compound & system & method & remark & ΔE$_{ads}$ for the molecularly adsorbed state (negative = stable) [eV] \\
\hline
a-Al$_{2}$O$_{3}$ slab with 7.2 surface OH per nm² & W(CO)6 adsorbed on a full inhibitor layer of (dimethylamino)trimethylsilane (bound by SiMe3(NMe2) + H* → SiC3H9* + C2H7N; 2.7 per nm²), less one molecule per cell,, in-plane cell area 1.11 nm² & ωB97M-V//r2SCAN+rVV10 & not checked against measurements; one patch of a glass that a learned potential made; the slab has a lower form & -0.77 \\
OH-terminated a-MoO$_{3}$ (4.1 OH/nm²) as a model for molybdenum native oxide & pyridine adsorbed, in-plane cell area 1.46 nm² & r2SCAN+rVV10 & not checked against measurements; one patch of a glass that a learned potential made & -0.90 \\